Within r²SCAN, Pd4SnSe8 (space group F-43m) is found to have an ε″ (interband, 0.5 eV) of 36, an ε″ (interband, 0.75 eV) of 43, an ε″ (interband, 1 eV) of 26, an ε″ (interband, 1.25 eV) of 17, an ε″ (interband, 1.5 eV) of 7.4 and an ε″ (interband, 2 eV) of 14. Sc4ZnGeC2 (space group P-6m2, hexagonal) was studied in r²SCAN, where its ε″ (interband, 0.5 eV) equals 17, its ε″ (interband, 0.75 eV) equals 19, its ε″ (interband, 1 eV) equals 16, its ε″ (interband, 1.25 eV) equals 19, its ε″ (interband, 1.5 eV) equals 21 and its ε″ (interband, 2 eV) equals 15.